Calculated properties

FeCoZnSi (space group Pmma), 2 + 2 superlattice by PBEsol -> average bond length from Co to its 13 closest atoms 2.532 angstrom